Phosphorus at the oxygen position in monoclinic HfO2 (on the O site with 3 Hf neighbours at a mean 2.08 Å, net spin 0 μB at charge +5 and 1 μB at charge +4, in a metastable form at charge +4) was studied in DFT (r2SCAN) (remark: it has rearranged away from the named sites; one charge is never the lowest (negative U); such barriers missed their lab check, and real ones can be far lower), where its classical barrier for electron capture at charge state +5 (configuration-coordinate diagram) equals 0.71 eV and its activation barrier for capture of an electron at charge +5, Marcus model equals 0.06 eV.